Simulation summary

With PBEsol, we obtain for Mo substituting for Cu at the Σ5 (210)[001] symmetric tilt grain boundary in fcc Cu (one Mo atom per 0.14 nm² of boundary, pulled along its normal at 0 K with the lateral lattice held, 30-site bicrystal 3.6 Å across at its narrowest with boundaries 12 Å apart, strain counted from the clean bicrystal's length, tension positive) a σ_nn(ε = 18%) of 21.3 GPa, a σ_nn(ε = 21%) of 22.4 GPa, a σ_nn(ε = 24%) of 22.9 GPa, a σ_nn(ε = 27%) of 23.1 GPa, a σ_nn(ε = 28.5%) of 23.1 GPa and a σ_nn(ε = 29.25%) of 23.1 GPa.